Calculated properties

| compound | case | theory | ⟨d(B–As)⟩ (defect B, 3 neighbors, 64-site cell, 1 k-point) [angstrom] |
|---|---|---|---|
| gallium arsenide (GaAs) | complex of boron replacing gallium and an arsenic vacancy, Cs-symmetric defect, net charge +1 | RPBE at r²SCAN's lattice | 2.050 |